{"formula": "Tl2Co3F8", "sg": "C2/m, #12", "xc": "r2SCAN+U+rVV10", "electric field gradient Vzz at Tl [×10²¹ V/m²]": -9.89, "η of the EFG at Tl": 0.39}